At the vdW-DF2 level, a neutral gallium-on-zirconium antisite (11-fold site) in Ga$_2$Zr$_5$Sb (Fmmm, No. 69) (32-atom cell) shows a DOS within ~0.4 eV of E$_F$ of 1.046 states/eV per atom.

At the BLYP level, a gold-on-copper substitution (site 1 of 2) in In$_6$Cu$_6$La (C2/m, No. 12) (1 in 12) shows a DOS within ~0.4 eV of E$_F$ of 0.293 states/eV per atom.

At the r2SCAN meta-GGA level, Ru$_2$SnPbO$_6$ (R3, No. 146) shows a DOS within ~0.4 eV of E$_F$ of 0.423 states/eV per atom, a spin polarization near E$_F$ of -74.15 % and a largest atomic spin magnetic moment of 0.728 μB.

According to MS-PBEl, a neutral Ag vacancy (site 3 of 3) in Ba2Ag4Bi3Sb (P-4m2) (30-atom cell) has a DOS within ~0.4 eV of E$_F$ of 0.396 states/eV per atom.